Q: What does rev-vdW-DF2 give for the band of the bend of OH bonded to Ge (the lower in wavenumber of 2 such; one mode per cell) at the reacting site after the step Ge-O-H* + HfCl4 → Ge-O-HfCl3* + HCl (earlier: GeCl4 binds at O-H and loses Cl as HCl, then H2O replaces the grafted group's Cl with OH, releasing HCl (three times)) on low-cristobalite SiO₂(101) (single-silanol coverage: 4.9 nm⁻²) (cell area 1.6 nm²) (remark: not checked against measurements; the product may have lower forms)?
A: The integrated IR absorption intensity per cell, polarised along the surface normal is 1.2 km/mol.